Calculated properties

Formula	Functional	Remark	Adsorption energy from the free atom (negative if bound) [eV]
single Ir atom adsorbed on monolayer 1T-SnS₂	rev-vdW-DF2	the same calculation in r2SCAN+rVV10 missed its lab check on metal adatoms	-6.170
magnesium adatom on iron (100)	RPBE	the same calculation in r2SCAN+rVV10 missed its lab check on metal adatoms	-1.240